tetragonal GaPd<sub>4</sub>La<sub>2</sub>P<sub>3</sub> (space group P-4m2, No. 115) by DFT-r2SCAN → unscreened free-electron (Drude) plasma energy 4.00 eV, unscreened plasma energy (minimum over polarisation directions) 3.24 eV, lowest plasmon energy ħω_pl 13.97 eV, −Re(ε)/Im(ε) at a wavelength of 633 nm 0.10, solar absorptivity of the opaque material 48 %, visible transmittance T<sub>vis</sub> at a film thickness of 10 nm 38 %